First-principles data

1. LuY2O4Br in Cmcm: DFT-PBEsol total magnetic moment per atom 0.00 μB/atom
2. Ba2ZnWO6 in Fm-3m: r2SCANh total magnetic moment per atom 0.00 μB/atom
3. Rb3VSe4 in I-43m: r2SCAN+rVV10 total magnetic moment per atom 0.00 μB/atom
4. Ba3Au2O6 in Pmmm: r2SCAN+rVV10 total magnetic moment per atom 0.00 μB/atom